DFT results

tetragonal yttrium bismuth telluride YBiTe in P4/nmm, spin-orbit: if heavy; the Boltzmann equation for a metal (on r2SCAN's electron-phonon coupling, with PBEsol's spin-orbit correction); intrinsic (phonon-limited) resistivity ρ at room temperature 42.69 uOhm cm; minimum over directions of the phonon-limited resistivity ρ at room temperature (r2SCAN, with SOC correction if any) 29.11 uOhm cm; maximum-to-minimum directional resistivity ratio from r2SCAN with any spin-orbit coupling correction 21.74; electronic mean free path ℓ at room temperature from r²SCAN, with any spin–orbit coupling correction included 15.3 nm; Drude momentum relaxation time of electrons at room temperature in r2SCAN, with any spin-orbit coupling correction included 17.0 fs; line resistivity at 8 nm linewidth and 300 K (square cross-section, r2SCAN with any spin-orbit coupling correction) 95.6 uOhm cm
monoclinic titanium beryllium silicide Ti4Be5Si3 in Pm, spin-orbit: if heavy; phonons alone in r2SCAN, at 300 K; intrinsic (phonon-limited) resistivity ρ at room temperature 32.94 uOhm cm; electronic mean free path ℓ at room temperature from r²SCAN, with any spin–orbit coupling correction included 5.6 nm
tetragonal Hf2CN in I4_1/amd, spin-orbit: if heavy; the Boltzmann equation for a metal (on r2SCAN's electron-phonon coupling, with PBEsol's spin-orbit correction); intrinsic (phonon-limited) resistivity ρ at room temperature 12.01 uOhm cm; minimum over directions of the phonon-limited resistivity ρ at room temperature (r2SCAN, with SOC correction if any) 10.53 uOhm cm; maximum-to-minimum directional resistivity ratio from r2SCAN with any spin-orbit coupling correction 1.59; electronic mean free path ℓ at room temperature from r²SCAN, with any spin–orbit coupling correction included 10.4 nm; Drude momentum relaxation time of electrons at room temperature in r2SCAN, with any spin-orbit coupling correction included 10.4 fs; line resistivity at 8 nm linewidth and 300 K (square cross-section, r2SCAN with any spin-orbit coupling correction) 18.9 uOhm cm
cubic TaNbWMo intermetallic in F-43m, spin-orbit: if heavy; the Boltzmann equation for a metal (on r2SCAN's electron-phonon coupling, with PBEsol's spin-orbit correction); intrinsic (phonon-limited) resistivity ρ at room temperature 5.13 uOhm cm; minimum over directions of the phonon-limited resistivity ρ at room temperature (r2SCAN, with SOC correction if any) 5.13 uOhm cm; maximum-to-minimum directional resistivity ratio from r2SCAN with any spin-orbit coupling correction 1.00; electronic mean free path ℓ at room temperature from r²SCAN, with any spin–orbit coupling correction included 15.0 nm; Drude momentum relaxation time of electrons at room temperature in r2SCAN, with any spin-orbit coupling correction included 15.7 fs; line resistivity at 8 nm linewidth and 300 K (square cross-section, r2SCAN with any spin-orbit coupling correction) 14.6 uOhm cm
hexagonal cobalt tin germanide Co3SnGe2 in P6/mmm, spin-orbit: if heavy; the Boltzmann equation for a metal (on r2SCAN's electron-phonon coupling, with PBEsol's spin-orbit correction); intrinsic (phonon-limited) resistivity ρ at room temperature 9.13 uOhm cm; minimum over directions of the phonon-limited resistivity ρ at room temperature (r2SCAN, with SOC correction if any) 3.42 uOhm cm; maximum-to-minimum directional resistivity ratio from r2SCAN with any spin-orbit coupling correction 16.34; electronic mean free path ℓ at room temperature from r²SCAN, with any spin–orbit coupling correction included 12.2 nm; Drude momentum relaxation time of electrons at room temperature in r2SCAN, with any spin-orbit coupling correction included 21.1 fs; line resistivity at 8 nm linewidth and 300 K (square cross-section, r2SCAN with any spin-orbit coupling correction) 5.3 uOhm cm
LiMgAg6 in Fm-3m, spin-orbit: if heavy; phonons alone in r2SCAN, at 300 K; intrinsic (phonon-limited) resistivity ρ at room temperature 3.41 uOhm cm; electronic mean free path ℓ at room temperature from r²SCAN, with any spin–orbit coupling correction included 28.0 nm
tetragonal calcium iridium silicide CaIrSi in P4/nmm, spin-orbit: if heavy; the Boltzmann equation for a metal (on r2SCAN's electron-phonon coupling, with PBEsol's spin-orbit correction); intrinsic (phonon-limited) resistivity ρ at room temperature 27.14 uOhm cm; minimum over directions of the phonon-limited resistivity ρ at room temperature (r2SCAN, with SOC correction if any) 27.13 uOhm cm; maximum-to-minimum directional resistivity ratio from r2SCAN with any spin-orbit coupling correction 1.00; electron mean free path at room temperature 7.1 nm; Drude momentum relaxation time of electrons at room temperature in r2SCAN, with any spin-orbit coupling correction included 13.6 fs; line resistivity at 8 nm linewidth and 300 K (square cross-section, r2SCAN with any spin-orbit coupling correction) 44.8 uOhm cm
rock-salt TiN in Fm-3m, spin-orbit: if heavy; phonons alone in r2SCAN, at 300 K; intrinsic (phonon-limited) resistivity ρ at room temperature 16.48 uOhm cm; electronic mean free path ℓ at room temperature from r²SCAN, with any spin–orbit coupling correction included 3.8 nm [experimental value: resistivity = 25 μΩ cm (face-centred cubic, 298 K)]
NbMo2TcGa3Al17 in P312, spin-orbit: if heavy; phonons alone in r2SCAN, at 300 K; intrinsic (phonon-limited) resistivity ρ at room temperature 20.20 uOhm cm; electronic mean free path ℓ at room temperature from r²SCAN, with any spin–orbit coupling correction included 17.2 nm
D022 NbGa3, spin-orbit: if heavy; phonons alone in r2SCAN, at 300 K; intrinsic (phonon-limited) resistivity ρ at room temperature 25.22 uOhm cm; electronic mean free path ℓ at room temperature from r²SCAN, with any spin–orbit coupling correction included 28.1 nm
orthorhombic scandium cobalt boride ScCoB4 in Cmmm, spin-orbit: if heavy; phonons alone in r2SCAN, at 300 K; intrinsic (phonon-limited) resistivity ρ at room temperature 19.17 uOhm cm; electronic mean free path ℓ at room temperature from r²SCAN, with any spin–orbit coupling correction included 10.3 nm
rhombohedral Li3Pd4Be16Al intermetallic in R3m; phonons alone in r2SCAN, at 300 K; intrinsic (phonon-limited) resistivity ρ at room temperature 17.77 uOhm cm